With LAK on r2SCAN geometries, we obtain for an O atom (bonded to 2 In, 1 Ga and 1 Zn; 3.05 Å from the defect) at an O vacancy (charge 0; the missing O was bonded to 2 In and 1 Zn; nearest metals Zn at 1.6 Å, In at 1.9 Å, In at 1.9 Å, Ga at 3.3 Å and Zn at 3.6 Å) in melt-quenched amorphous InGaZnO₄ (quench rate 3 K/ps) (remark: such values missed their lab check; a learned potential made the glass) a quadrupole coupling C_Q of ¹⁷O of 2.58 MHz.

Calculations on the etch step (*NH)2(*O)SiF + HF(g) + H2O(g) → (*NH)(*O)SiF2···*NH2 + H2O(g) (HF adding across the Si-N back bond, with H2O as the proton's relay; NH in place of two of the site's O neighbours) on hydroxylated (101) surface of α-cristobalite SiO₂ with 4.9 single silanol groups nm⁻² (A = 1.63 nm² per surface cell) with r2SCAN+rVV10 (remark: not checked against measurements) yield a co-adsorption energy of both molecules before reaction (negative if bound) of -1.31 eV, a reaction energy (from the separated reactants to the separated products) of -0.42 eV, a reaction energy (from the separated reactants to the separated products, at the best site found) of -0.61 eV and a reaction energy (from the separated reactants to the adsorbed products, before desorption) of -1.02 eV.